Task: estimate the HSE06 hybrid DFT result for the N-decorated V_O near the interface between the (001) face of monoclinic HfO2 and amorphous SiO2 (defect depth 0.8 Å from interface 2, host m-HfO2) (remark: one site in one model).
Answer: net spin moment (charge state 0) 1 μB, length of the N atom's shortest bond, to Hf (charge state 0) 2.003 Å, intrinsic atomic orbital (IAO) charge of the N atom (charge state 0) -0.63 e and largest Hirshfeld spin of one atom, on N (charge state 0) 0.75 μB

Q: What does HSE06 hybrid DFT give for the Cu interstitial near the SiO2/Si(001) interface (model 2) (2.7 Å into the Si from interface 1, bonded to 1 O + 6 Si at charge +1, bonded to 1 O + 1 Si at charge -1) (remark: one site in one model; its depth differs with its charge)?
A: The net spin moment (charge state -1) is 0.00 μB, the length of the Cu atom's shortest bond, to O (charge state -1) is 1.817 Å and the intrinsic atomic orbital (IAO) charge of the Cu atom (charge state -1) is 0.55 e.

Q: What does HSE06 hybrid DFT give for the O interstitial near the SiO2/4H-SiC(1-100) interface (site in a-SiO2 at 0.1 Å from interface no. 2, coordinated by 3 Si in the +2 state and by 2 Si in the -2 state) (remark: one site in one model; its rebonding leaves an atom further out short of a bond)?
A: The net spin moment (charge state -1) is 1 μB, the length of the O atom's shortest bond, to Si (charge state -1) is 1.583 Å, the intrinsic atomic orbital (IAO) charge of the O atom (charge state -1) is -0.94 e and the largest Hirshfeld spin of one atom, on C (charge state -1) is 0.55 μB.